First-principles data

[r2SCAN+rVV10] zinc-blende InSb [F-43m], Ir on In's site: nearest-neighbour Ir–Sb distance, charge state +1 = 2.56 Å, Δr(Ir) from the lattice site, q = +1 = 0.00 Å, nearest-neighbour Ir–Sb distance, charge state 0 = 2.54 Å, Δr(Ir) from the lattice site, q = 0 = 0.15 Å